Calculated properties

compound	method	remark	solute segregation energy from the preferred site in bulk rhodium (negative for binding) [eV]
grain boundary diffusion of O along the Σ5 (310)[001] symmetric tilt grain boundary in fcc Rh	PBEsol	the same calculation in r2SCAN missed its lab check	-1.53